{"formula": "MgSnBr6", "case": "sheet", "xc": "LAK", "CBM depth below vacuum [eV]": 5.00}
{"formula": "Sn3GeO8", "sg": "Immm", "case": "Bi substituting for Sn (site 2 of 2), 1 in 6", "xc": "DFT-LDA", "calculated largest energy gap near the Fermi level [eV]": 0.254, "calculated electronic gap between occupied and empty levels [eV]": 0.000}
{"formula": "Fe3Ag", "sg": "Pm-3m", "xc": "MACE-MPA-0 (machine-learned potential)", "atomic volume [Å³ per atom]": 13.5}
{"formula": "Al3VO6", "sg": "R-3", "xc": "AM05", "maximum spin magnetic moment on a single atom [Bohr magnetons]": 1.775}
{"formula": "Cd5S3Se2", "sg": "R3m", "case": "(11-20) surface, 6.3 Å film", "xc": "GGA-PBEsol", "calculated bandgap [eV]": 1.61}
{"formula": "CaC2-I", "sg": "I4/mmm", "case": "(110) surface, 8.1 Å film", "xc": "r²SCAN", "mean nearest-neighbour (NN) spacing [angstrom]": 1.696, "separation of the film's two opposite outermost atomic planes [angstrom]": 5.534, "minimum atomic pair distance r_min [angstrom]": 1.254}
{"formula": "ordered Ga0.5Al0.5P (11-20)", "sg": "P3m1", "case": "11.5 Å thick film", "xc": "DFT-LDA", "IP [eV]": 5.56}
{"formula": "beta-strontium disilicide (100)", "case": "6.6 Å thick film", "xc": "GGA-PBEsol", "mean nearest-neighbour (NN) spacing [angstrom]": 2.591, "separation of the film's two opposite outermost atomic planes [angstrom]": 4.392, "minimum atomic pair distance r_min [angstrom]": 2.337}
{"formula": "Al4N2SbP", "sg": "Pm", "xc": "GGA-PBE", "a-axis lattice constant [angstrom]": 5.848, "b lattice parameter [angstrom]": 3.554, "lattice constant c [angstrom]": 6.360}
{"formula": "ordered Sr0.5Ca0.5TiO3", "sg": "I-42m", "case": "Na_Ca, on 1 of 4 sublattice sites", "xc": "r²SCAN", "calculated largest energy gap near the Fermi level [eV]": 2.542, "calculated electronic gap between occupied and empty levels [eV]": 0.000}
{"formula": "Ge5SiP6", "sg": "Cm", "xc": "PBE+D3(BJ)", "atomic volume [Å³ per atom]": 19.6}
{"formula": "B1 lutetium nitride (001)", "case": "11.9 Å thick film", "xc": "rev-vdW-DF2", "CBM depth below vacuum [eV]": 3.43}
{"formula": "α-quartz SiO2", "sg": "P3221", "case": "N substituting for O, 5.56% N", "xc": "DFT-LDA", "net spin magnetisation per cell [Bohr magnetons]": 1, "maximum spin magnetic moment on a single atom [Bohr magnetons]": 0.281}
{"formula": "Hf2Ge", "sg": "I4/mcm", "case": "neutral Hf-on-Ge antisite, under -2% of biaxial strain in the (001) plane, 24-atom cell", "xc": "GGA-PBE", "average outward breathing displacement of the defect's nearest neighbours [angstrom]": 0.053, "maximum host-atom displacement [angstrom]": 0.071}
{"formula": "NaLiTaNbO6", "sg": "R3", "xc": "GGA-PBE", "m_h* (harmonic average over directions) [m_e]": 2.774}
{"formula": "Al6C3SeS2", "case": "(10-10) slab, t_film ≈ 10 Å, surface ∥ parent {11-20}_hex, Ga replacing the outermost Al", "xc": "SCAN", "CBM depth below vacuum [eV]": 3.44}
{"formula": "BiSb3Se2TeS3", "sg": "Cm", "xc": "PBE+D4", "atomic volume [Å³ per atom]": 26.3}
{"formula": "Ag3Sb", "sg": "Pmmn", "case": "Pb_Ag (site 1 of 2), with 4.17% lead", "xc": "GGA-PBE", "mean density of states in a window of roughly ±0.4 eV centred on E_F [states/eV per atom]": 0.264}
{"formula": "trigonal GST124 (10-11)", "case": "7.5 Å thick film", "xc": "GGA-PBE", "mean nearest-neighbour (NN) spacing [angstrom]": 2.842, "minimum atomic pair distance r_min [angstrom]": 2.745}
{"formula": "ordered In0.5Al0.5Sb (010)", "sg": "Cm", "case": "5.7 Å thick film", "xc": "GGA-PBE", "mean nearest-neighbour (NN) spacing [angstrom]": 2.909, "separation of the film's two opposite outermost atomic planes [angstrom]": 3.542, "minimum atomic pair distance r_min [angstrom]": 2.796}
{"formula": "AlB3P2Sb2", "sg": "Cmm2", "case": "Ge substituting for B (next to 2 P and 2 Sb), 1 in 12", "xc": "GGA-PBEsol", "mean density of states in a window of roughly ±0.4 eV centred on E_F [states/eV per atom]": 0.128}
{"formula": "SnGe7Si4", "sg": "P3m1", "case": "neutral Si_Ge (site 4 of 7), supercell size: 48 atoms", "xc": "GGA-PBEsol", "average outward breathing displacement of the defect's nearest neighbours [angstrom]": -0.039, "maximum host-atom displacement [angstrom]": 0.046}
{"formula": "Ge4Si3C", "sg": "P3m1", "case": "(11-20) surface, 3.7 Å film", "xc": "r²SCAN", "CBM depth below vacuum [eV]": 4.17}
{"formula": "cubic boron nitride (110)", "case": "6.4 Å thick film", "xc": "r²SCAN", "CBM depth below vacuum [eV]": 3.96, "experiment": "BN (cubic, F-43m): electron affinity -0.3 eV"}